First-principles data

According to revPBE, SiP2O7 [Pa-3] has a highest Γ-point phonon frequency including LO-TO splitting of 1291 cm^-1. At the PBE+D3 level, AlTa4C3 [P63/mmc] (remark: the same as without the splitting, since it is a metal in PBE+D3) shows a highest Γ-point phonon frequency including LO-TO splitting of 727 cm^-1.